1. rhombohedral EuZr2As2 (R-3m): a learned potential, which relaxed it where DFT didn't volume, as a learned potential alone relaxes it 23.57 Å³ per atom, formation energy, as a learned potential alone relaxes it -0.906 eV per atom, energy above rivals, as a learned potential alone relaxes it 327 meV per atom
2. monoclinic Rb3Mn2F9 (C2): r²SCAN+U (remark: the magnetic order is undecided) net magnetic moment 0.57 μB/atom
3. Ba3Pb3V4O16 (P1): r2SCAN meta-GGA formation energy -2.60 eV/atom
4. tetragonal Tl2HgSnTe4 (I-42m): r2SCAN meta-GGA electronic permittivity by r2SCAN 13.74